With r2SCAN+rVV10, we obtain for Sr2PbO3 (Imm2) a formation enthalpy of -2.43 eV atom⁻¹. Calculations on rhombohedral Hg₃(SO₄)S₂ (R3m, No. 160) with rev-vdW-DF2 yield a formation enthalpy of -0.70 eV atom⁻¹. With r2SCAN+U, we obtain for ZnMnO2 (P3m1) a formation enthalpy of -1.82 eV atom⁻¹. With r2SCAN, we obtain for orthorhombic Cs₂SnP₂ (Ibam, No. 72) a formation enthalpy of -0.51 eV atom⁻¹. Calculations on cubic TiIrP (F4̄3m, No. 216) with vdW-DF3-opt2 yield a formation enthalpy of -0.92 eV atom⁻¹. Calculations on trigonal Li₃Rh (P3̄m1, No. 164) with r2SCAN+D4 yield a formation enthalpy of -0.04 eV atom⁻¹. Calculations on Zn4GaPS4 (I-4) with r2SCAN yield a formation enthalpy of -0.80 eV atom⁻¹. Calculations on LiB (P63/mmc) with r2SCAN+rVV10 yield a formation enthalpy of -0.20 eV atom⁻¹. With r2SCAN, we obtain for orthorhombic P₄S (Amm2, No. 38) a formation enthalpy of -0.09 eV atom⁻¹. As measured, TiO2 (phase not stated) has a formation enthalpy of -944.7 kJ/mol (298 K). With r2SCAN+rVV10, we obtain for hollandite TiO2 (I4/m) a formation enthalpy of -3.30 eV atom⁻¹. Calculations on monoclinic KPb₂Cl₅ (P2₁/c, No. 14) with r2SCAN+rVV10 yield a formation enthalpy of -1.69 eV atom⁻¹. Calculations on rhombohedral Y₂BiPo (R3̄m, No. 166) with r2SCAN+rVV10 yield a formation enthalpy of -1.19 eV atom⁻¹.